First-principles data

Au1 Hf1 Mo1 Ti1 [P4mm, no. 99] by DFT (r2SCAN) → lowest optical phonon at the zone centre (negative if imaginary) 93.43 cm⁻¹
NaSrP [F-43m] by DFT (r2SCAN) (remark: doubtful) → hole mass (harmonic mean over directions) 1.355 m_e